CsK4CuO2Se (space group P4/mmm), N substituting for O, site fraction 1/8 / r2SCAN+D3(BJ) / computed width of the largest electronic gap close to EF: 0.852 eV / computed E_LUMO − E_HOMO: 0.000 eV
monoclinic silver carbonate, Ni substituting for C, site fraction 1/6 / r²SCAN (remark: doubtful: the moment doesn't fit the electron count, so bands are partly filled on this k-mesh) / computed width of the largest electronic gap close to EF: 0.541 eV / computed E_LUMO − E_HOMO: 0.000 eV; vs lab value: undoped Ag2CO3 (monoclinic, P21/m): band gap = 2.5 eV
BSeS (space group P-1), neutral interstitial Li, supercell size: 36 atoms / rVV10 (remark: doubtful) / computed width of the largest electronic gap close to EF: 0.656 eV
MgIn2HfO6 (space group R3) / PBEsol / computed width of the largest electronic gap close to EF: 2.563 eV / computed E_LUMO − E_HOMO: 2.563 eV